Calculated properties

Hf2CuGe2 (C2/m)
functional: r²SCAN
shear modulus: 79 GPa
E: 201 GPa